DFT (PBE) run on monoclinic Mn2STe (space group Pm), uniaxial strain ε = -0.75% along [100] (remark: doubtful: the gap is so narrow that the bands may be inverted) finished: mean electron mass = 2.95 m_e
DFT (LDA) run on triclinic H2ZnSO5 (space group P-1) finished: mean electron mass = 0.51 m_e
PBE+D3(BJ) run on orthorhombic AlB7N8 (space group Fmm2), at p = 0.5 GPa finished: mean electron mass = 0.90 m_e
DFT (LDA) run on orthorhombic Li2TaNbO6 (space group Pmm2) (remark: doubtful) finished: mean electron mass = 0.46 m_e
GFN1-xTB (tight binding) run on 14H-SiC (space group P3m1), +0.5% isotropic strain within the (10-10) plane (remark: doubtful) finished: mean electron mass = 0.63 m_e; vs measured: unstrained SiC (6H, P63mc): electron mass 0.69 m_e
DFT (PBE) run on KNaMg2As2 (space group P4mm), -1.5% biaxial strain in the (100) plane finished: mean electron mass = 0.13 m_e
DFT (PBEsol) run on monoclinic LuScTa2O8 (space group Cm) (remark: doubtful) finished: mean electron mass = 1.91 m_e
PBE+D3(BJ) run on trigonal W2Se3Te (space group P3m1), -1% isotropic strain within the (0001) plane finished: mean electron mass = 0.41 m_e
DFT (r2SCAN) run on rhombohedral Li2BiNbO6 (space group R-3), -0.5% isotropic strain within the (0001) plane finished: mean electron mass = 0.66 m_e
DFT (PBE) run on orthorhombic Sc2InN3 (space group Immm), uniaxial strain ε = -3% along [010] finished: mean electron mass = 0.42 m_e
DFT (r2SCAN) run on PbGeSi2O8 (space group P3m1) finished: mean electron mass = 0.61 m_e
revPBE run on h-BN (space group P63/mmc) finished: mean electron mass = 0.54 m_e
GLLB-SC run on MgCd2ZnTe4 (space group Pm), at 3 GPa finished: mean electron mass = 0.13 m_e
DFT (PBEsol) run on monoclinic Li6NbAsO8 (space group P2), uniaxial [010] strain of +3%, laterally clamped finished: mean electron mass = 1.41 m_e
AM05 run on rock-salt TlBr, keeping the TlI lattice finished: mean electron mass = 0.36 m_e; vs measured: unstrained TlBr (cubic, Pm-3m): electron mass 0.5 m_e (polaron)
DFT (LDA) run on tetragonal ZrSiO4 (space group P4/nbm) (remark: doubtful) finished: mean electron mass = 1.91 m_e
GLLB-SC run on orthorhombic BeCd2HgSe4 (space group Pmm2) finished: mean electron mass = 0.11 m_e
DFT (r2SCAN) run on monoclinic SnSiO4 (space group Pc), uniaxial strain ε = +2% along [010] finished: mean electron mass = 0.57 m_e
DFT (PBEsol) run on tetragonal Ba2ZrPbO6 (space group P4/mmm), uniaxial strain ε = -3% along [001] finished: mean electron mass = 0.23 m_e
DFT (LDA) run on trigonal K2PdC2 (space group P-3m1) finished: mean electron mass = 0.37 m_e
GLLB-SC run on tetragonal NaLi2CuTiSe4 (space group P-42m) finished: mean electron mass = 1.32 m_e
MS2 run on BVO4 (space group I-4) finished: mean electron mass = 2.61 m_e
DFT (PBE) run on BaSrHf2O6 (space group P4/mmm), +2% uniaxial strain along [110] finished: mean electron mass = 0.49 m_e
DFT (PBEsol) run on orthorhombic BaSrZr2O6 (space group Pmm2), uniaxial strain ε = +1.5% along [001] finished: mean electron mass = 0.59 m_e
DFT (r2SCAN) run on Zn2CdS3 (space group Cmc21) finished: mean electron mass = 0.19 m_e
DFT (PBE) run on monoclinic La2YLuO6 (space group Pm) finished: mean electron mass = 1.42 m_e
revTPSS run on tetragonal VSiO4 (space group I41md) finished: mean electron mass = 2.07 m_e
LAK run on Sr2OBr2 (space group Cmmm) finished: mean electron mass = 0.50 m_e
r2SCAN+D3(BJ) run on hexagonal GaB5N6 (space group P-62m) (remark: doubtful) finished: mean electron mass = 0.72 m_e
DFT (PBEsol) run on rhombohedral Ge5Si9 (space group R3m) finished: mean electron mass = 0.27 m_e
optB88-vdW run on monoclinic GeSi11 (space group Cm), +2.4% isotropic strain within the (001) plane finished: mean electron mass = 0.29 m_e
DFT (LDA) run on monoclinic SnGe3Se4 (space group Pm), +3% (001) biaxial strain, out-of-plane dimension fixed finished: mean electron mass = 0.26 m_e